When Ni6Fe5Ge (P4/mmm, #123) is calculated with DFT (r2SCAN), the volume is 11.3 Å3/atom.